Calculated properties

ZrZnInAl (Pmmm) was studied in WC, where its computed band gap equals 0.00 eV.
Within optPBE-vdW, Au₃Pd (Fmmm) is found to have a computed band gap of 0.00 eV.
Within GW (G0W0 from r2SCAN), MgCd₅S₂Te₄ (P3m1) (pressurized to 3 GPa) is found to have a computed band gap of 1.24 eV.
rhombohedral nickel carbide was studied in HSE06, where its computed band gap equals 0.00 eV.
Ta₂V (P4/nmm) was studied in HSEsol, where its computed band gap equals 0.00 eV.
Within PBEsol+D3, AuAgS₄ (P2/c) is found to have a computed band gap of 0.29 eV.
CsCdInBr₂Cl₄ (C2) (using the CsZnInBr₂Cl₄ cell parameters) was studied in r2SCAN, where its computed band gap equals 3.92 eV.
Within HISS, Y2AlN3 (Immm) (+2.4% biaxial strain in the (010) plane) is found to have a computed band gap of 2.15 eV.
Cs₃RbBr₄ (Cmmm) (+2% uniaxial strain parallel to [001]) was studied in DD-RSH-CAM, where its computed band gap equals 7.57 eV.
Within HSE06, Ga4AlP2Sb3 (R3m) (remark: doubtful) is found to have a computed band gap of 0.20 eV.
HfZr₃C₄ (Pm-3m) was studied in r2SCAN, where its computed band gap equals 0.00 eV.
Within HSE06, LiTaF6 (Fm-3m) is found to have a computed band gap of 8.40 eV.